Q: What does PBE give for Tl₂BiSbTe₄ (C2/m) (-0.75% strain applied along the [100] axis)?
A: The maximum first-shell bond length around antimony is 3.116 Å and the mean transverse strain ε_trans is 0.206 %.

Task: estimate the PBE result for In₅PAs₂Sb₂ (Imm2) (+1.5% (001) biaxial strain).
Answer: maximum first-shell bond length around antimony 2.876 Å and strain along the (001) plane normal -1.591 %

Task: estimate the r2SCAN result for InGa₄AlSb₆ (Cm) (-3% (001) biaxial strain).
Answer: maximum first-shell bond length around antimony 2.787 Å and strain along the (001) plane normal 2.314 %

Q: What does PBEsol give for GaAlAsSb (Pmm2) (-1.5% strain applied along the [100] axis)?
A: The maximum first-shell bond length around antimony is 2.631 Å and the mean transverse strain ε_trans is 0.370 %.

Q: What does PBE give for InGaAsSb (Cm) (+1% biaxial strain in the (010) plane)?
A: The maximum first-shell bond length around antimony is 2.887 Å and the strain along the (010) plane normal is -0.592 %.

Task: estimate the rev-vdW-DF2 result for SnGeSb4Te8 (P2/m) (+0.75% uniaxial strain along [100]).
Answer: maximum first-shell bond length around antimony 3.250 Å and mean transverse strain ε_trans -0.248 %

Q: What does PBEsol give for In4PSb3 (Pmm2) (+1.2% uniaxial strain along [001])?
A: The maximum first-shell bond length around antimony is 2.847 Å and the mean transverse strain ε_trans is -0.420 %.

Q: What does PBE give for ScSb₃Se₃Te₃ (Cm) (under 3 GPa)?
A: The maximum first-shell bond length around antimony is 3.462 Å and the volume strain εV is -16.50 %.

Task: estimate the PBE result for Li₂AgSb (Cmcm) (+1.6% (001) biaxial strain).
Answer: maximum first-shell bond length around antimony 3.129 Å and strain along the (001) plane normal -0.756 %

Task: estimate the PBE+D3(BJ) result for Bi2Sb4Se2Te7 (C2/m) (+0.8% uniaxial strain along [010]).
Answer: maximum first-shell bond length around antimony 3.101 Å and mean transverse strain ε_trans -0.270 %

Task: estimate the PBE result for In₄SbBi₃ (Pmma).
Answer: maximum first-shell bond length around antimony 3.077 Å

Q: What does LDA give for In₂GaAlSb₄ (Pmm2)?
A: The maximum first-shell bond length around antimony is 2.779 Å.